Calculated properties

## gas-phase dissociative electron attachment e⁻ + InEtCl2 → InCl2 + C2H5⁻
ωB97M-V//ωB97X-D3(BJ) results
remark: not checked against measurements
0 K thermochemical threshold energy: 2.75 eV

## the gas-phase dissociative electron attachment e⁻ + SnF(NH2) → Sn(NH2)⁻ + F
B2GP-PLYP-D3(BJ)//ωB97X-D3(BJ) results
remark: not checked against measurements
0 K thermochemical threshold energy: 4.70 eV

## Cl⁻ production by DEA to gas-phase CCl<sub>3</sub>O with COCl<sub>2</sub> as the neutral fragment, parent molecule: trichloromethoxy radical
B2GP-PLYP-D3(BJ)//ωB97X-D3(BJ) results
remark: not checked against measurements
0 K thermochemical threshold energy: -4.33 eV

## gas-phase dissociative electron attachment e⁻ + Ru(MeCp)(dmpd) → Ru(dmpd) + MeCp⁻, dmpd: 2,4-dimethylpentadienyl
ωB97M-V//ωB97X-D3(BJ) results
remark: not checked against measurements
0 K thermochemical threshold energy: 3.73 eV

## the gas-phase dissociative ionization e⁻ + GaH2(SiMe3) → GaH(SiMe3) + H⁺ + 2 e⁻
B2GP-PLYP-D3(BJ)//ωB97X-D3(BJ) results
remark: not checked against measurements
0 K thermochemical threshold energy: 16.80 eV

## Cr(OH)⁺ + O + 2e⁻ channel in electron ionization of gaseous CrO(OH)
r2SCAN-D4//ωB97X-D3(BJ) results
remark: not checked against measurements
0 K thermochemical threshold energy: 13.46 eV

## dissociative electron capture by gaseous SO<sub>2</sub>(OH) to give SO(OH)⁻ and atomic oxygen
r2SCAN-D4//ωB97X-D3(BJ) results
remark: not checked against measurements
0 K thermochemical threshold energy: 3.16 eV

## gas-phase dissociative electron attachment e⁻ + BH(NMe2)2 → BH(NMe2) + NMe2⁻
ωB97M-V//ωB97X-D3(BJ) results
remark: not checked against measurements
0 K thermochemical threshold energy: 4.39 eV

## gas-phase ion-pair formation e⁻ + RhCp(CO)(PMe3) → Rh(CO)(PMe3)⁺ + Cp⁻ + e⁻
r2SCAN-D4//ωB97X-D3(BJ) results
remark: not checked against measurements
0 K thermochemical threshold energy: 8.10 eV

## gas-phase dissociative ionization e⁻ + SiH(OMe) → Si(OMe)⁺ + H + 2 e⁻
r2SCAN-D4//ωB97X-D3(BJ) results
remark: not checked against measurements
0 K thermochemical threshold energy: 9.41 eV

## Ti(NH<sub>2</sub>)⁺ + F + 2e⁻ channel in electron ionization of gaseous TiF(NH<sub>2</sub>)
r2SCAN-D4//ωB97X-D3(BJ) results
remark: not checked against measurements
0 K thermochemical threshold energy: 12.92 eV

## gas-phase electron-impact dissociative ionization SeHCl + e⁻ → H⁺ + SeCl + 2e⁻
CCSD(T)//ωB97X-D3(BJ) results
remark: not checked against measurements
0 K thermochemical threshold energy: 16.62 eV